* orthorhombic Hf2ZnB2 (Cmmm): DFT (r2SCAN) shear modulus G 137 GPa, Young's modulus 325 GPa, Poisson's ratio ν 0.19, ρ<sub>calc</sub> 11.3 g/cm³, bulk modulus under hydrostatic loading 169 GPa, A<sub>U</sub> 0.77
* SrMnOSe (P2<sub>1</sub>/m, #11): DFT (r2SCAN) K/μ 2.38, compressional wave velocity 3.86 km s⁻¹, shear-wave speed c<sub>s</sub> 2.01 km s⁻¹, mean sound speed 2.24 km s⁻¹, T<sub>D</sub> 237 K, amorphous limit of the lattice thermal conductivity 0.55 W/(m K)